Sc3RuPt2 (space group P4/mmm) by DFT (r2SCAN) => electric field gradient Vzz at Ru 2.97 ×10²¹ V/m², η of the EFG at Ru 0.00, Ru quadrupolar coupling magnitude 33.0 MHz, frequency of the uppermost Ru NQR line 9.91 MHz
SrAl2Sb2O7 (space group R32) by hybrid DFT (HSE06) => calculated band gap 4.38 eV
tetragonal spinel copper manganite by hybrid DFT (HSE06) => electron band mass 1.80 mₑ
Zr2Ti5Ni2Zn (space group P4/mbm) by DFT (r2SCAN) => D(EF) 0.98 per eV per atom
Sc4NBrCl4 (space group C2/m) by DFT (r2SCAN) => D(EF) 0.067 per eV per atom
Ag6MoF12 (space group R-3) by DFT (r2SCAN) => elastic constant C11 54.6 GPa, elastic constant C12 45.5 GPa, elastic constant C13 31.7 GPa, elastic constant C33 48.0 GPa, elastic constant C44 2.8 GPa, elastic constant C14 -0.4 GPa
Ca2CrRuO6 (space group P2_1/c) by r2SCAN+U => G-modulus 97.7 GPa, elastic modulus (E) 249 GPa, Poisson's ratio σ 0.27, density ρ 4.95 g cm⁻³, bulk modulus B 185 GPa, universal elastic anisotropy index 0.15
CsMn2InCl6 (space group C2/c) by r2SCAN+U+rVV10 => Mn quadrupolar coupling magnitude 29.0 MHz, frequency of the uppermost Mn NQR line 8.49 MHz, electric field gradient Vzz at In 2.57 ×10²¹ V/m², η of the EFG at In 0.02, In quadrupolar coupling magnitude 48.0 MHz, frequency of the uppermost In NQR line 8.00 MHz
SrPtAl2 (space group Cmcm) by DFT (r2SCAN) => elastic constant C11 158 GPa, elastic constant C12 28.5 GPa, elastic constant C13 56.6 GPa, elastic constant C22 85.3 GPa, elastic constant C23 36.0 GPa, elastic constant C33 126 GPa
Y10In3Bi3 (space group P-62m) by DFT (r2SCAN) => saturation magnetization 0.031 T, P(EF) -9 %
CaIr2P (space group I4_1/amd) by DFT (r2SCAN) => imaginary part of the interband dielectric function at 0.5 eV 25, imaginary part of the interband dielectric function at 0.75 eV 24, imaginary part of the interband dielectric function at 1 eV 31, imaginary part of the interband dielectric function at 1.25 eV 40, imaginary part of the interband dielectric function at 1.5 eV 28, imaginary part of the interband dielectric function at 2 eV 25
KCdRuCl6 (space group P312) by r2SCAN+rVV10 => mean Ru spin magnetic moment including the spin polarization it induces 1 μB